Calculations on Cr substituting for La in hexagonal lanthanum sesquioxide in P$\bar{3}$m1 (charge +1, spin 1, about C3v symmetry, nucleus: Cr with 4 O at 1.77 to 1.82 Å, part of the defect and with the most spin) with r2SCAN on HSE06 geometries (remark: not checked against measurements) yield an eQV_zz/h at the ⁵³Cr nucleus of -2.11 MHz.